rev-vdW-DF2 run on α-cristobalite SiO2(101) slab bearing 4.9 single silanols (≡Si-OH) per square nanometer of surface, band of the bend of OH bonded to Si (mixed with the Si-O stretch of OH bonded to Si; motion of the slab's own bonds; the higher in wavenumber of 2 such; 4 modes per cell) at the reacting site before the step O-SiMe3* + BCl3 → O-BCl2* + SiMe3Cl (earlier: SiMe3(NMe2) binds at O-H and loses NMe2 as HNMe2), 1.6 nm² cell (remark: such values missed their lab check in r2SCAN+rVV10) finished: intensity-weighted mean harmonic frequency = 974 cm⁻¹